DFT results

## Mo [Im-3m], adsorbed atomic H on the (110) surface, unreconstructed, with the step along [1-11], on the vicinal (5 4 -1) surface with terraces 11.5 Å wide, one H per 8.1 Å of step, with H in the terrace's middle, bonded to 2 Mo of the terrace
DFT (PBEsol) results
height relative to the unrelaxed terrace: 0.99 Å
shortest hydrogen-molybdenum distance: 1.92 Å

## Cu [Fm-3m, No. 225], foreign Sn atom on the (111) crystal face, unreconstructed vicinal (332), close-packed B-type steps (triangular microfacet), terrace width 11.7 Å, one Sn per 7.6 Å of step length, Sn adatom at an hcp terrace site
DFT (PBEsol) results
height relative to the unrelaxed terrace: 2.03 Å
shortest tin-copper distance: 2.54 Å

## Ru [P63/mmc], adsorbed atomic H on the (0001) surface, unreconstructed, with the B step (close-packed, with a triangular microfacet), on the vicinal (01-19) surface with terraces 10.5 Å wide on average, between A and B steps in turn, one H per 8.1 Å of step, with H in the terrace's middle, bonded to 1 Ru of the terrace
DFT (PBEsol) results
height relative to the unrelaxed terrace: 1.58 Å
shortest hydrogen-ruthenium distance: 1.64 Å

## Ag [Fm-3m, No. 225], atomic sulfur adsorbed on the (111) surface, surface: vicinal (557) (no reconstruction), step: type A (close-packed, square microfacet), terrace width: 14.1 Å, coverage: 1 S per 8.6 Å of step, site: terrace-center fcc, coordination: 3 terrace Ag
DFT (PBEsol) results
height relative to the unrelaxed terrace: 1.68 Å
shortest sulfur-silver distance: 2.41 Å

## Pt [Fm-3m, No. 225], atomic hydrogen adsorbed on the (111) surface, H adsorbed at a mid-terrace hcp site, coordinated to 3 terrace Pt atoms, on unreconstructed stepped (557) with 13.6 Å terraces and close-packed, square-microfacet A steps, one H every 8.3 Å along the step direction
DFT (PBEsol) results
height relative to the unrelaxed terrace: 0.99 Å
shortest hydrogen-platinum distance: 1.85 Å